First-principles data

K2HfCl6 (P21/c) by DFT (r2SCAN) -> ω_max(Γ) without LO-TO splitting 326 1/cm, position of the strongest Raman peak between 120 and 400 cm⁻¹ 326 1/cm, absolute Raman efficiency of the dominant line in the 120–400 cm⁻¹ window 82.4 10⁻⁹ per cm and steradian, total Raman scattering efficiency in the 120–400 cm⁻¹ range (excluding LO modes) 249.9 10⁻⁹ per cm and steradian, area of the dominant Raman band in the 120–400 cm⁻¹ window normalised to the whole-spectrum area 30 %
ReCs2I6 (Fm-3m) by r2SCAN+rVV10 -> V/N 41 Å3/atom
GaO (Imm2) by r2SCAN+rVV10 -> calculated EP at the smallest direct gap 3.71 eV
ScAgS2 (Fd-3m) by G0W0 with spin-orbit coupling -> calculated band gap 2.7 eV
NaHF2 (I4/mcm) by DFT (r2SCAN) (remark: without LO-TO splitting) -> top zone-centre optical mode 1392 1/cm [observed: NaHF2 (R-3m): highest zone-centre phonon 1500 cm⁻¹ (A2u, HF2 asymmetric stretch, broad band, vibrational and neutron spectroscopy)]
Al3Pt3RhSi (R3) by DFT (r2SCAN) -> heat of formation -1.0 eV atom⁻¹
Rh2LaSi2 (I4/mmm) by DFT (PBEsol) -> electrical resistivity at 300 K 27 μΩ·cm
InBiBa2O6 (Fm-3m) by rev-vdW-DF2 -> heat of formation -2.1 eV atom⁻¹
TaHfB4 (Immm), wavelength: 633, thickness: 10 by DFT (PBEsol) -> CIE b* 11, chroma in the L*a*b* color space 11, integrated solar absorptance A_sol of an optically flat surface 34 %, light transmittance τv of a layer of thickness 10 nm under daylight illumination 31 %, hyperbolic window width ΔE 0.00 eV, reflectance difference between polarizations at 633 nm 4 points
Mg2SnSiP4 (I-4) by hybrid DFT (HSE06) -> calculated minimum direct band gap 2.34 eV
ReRhAs2Te2 (P2_12_12) by hybrid DFT (HSE06) -> calculated band gap 0.4 eV
Ag2RaS2 (P-3m1) by DFT (r2SCAN) -> V/N 25 Å3/atom
Ruddlesden–Popper TiNdNaO4 (P4/nmm) by DFT (r2SCAN) -> heat of formation -3.2 eV atom⁻¹
AuLi2Te2 (P-3m1) by r2SCAN+rVV10 -> heat of formation -0.4 eV atom⁻¹
AlGa3 (Cm) by DFT (r2SCAN) -> net magnetization 0.0 μB per atom
Lu2KF7 (Cmmm) by hybrid DFT (HSE06) -> calculated minimum direct band gap 8.62 eV